First-principles data

Q: What does RPBE give for Zn-decorated Σ7 twist boundary on (111) in face-centered cubic Cu (number of solute atoms per unit GB area = 0.86 nm⁻²) (remark: the same calculation in r2SCAN missed its lab check)?
A: The segregation energy at the most favorable segregation site, referenced to the lowest-energy bulk Cu site (negative means segregation is favorable) is -0.05 eV.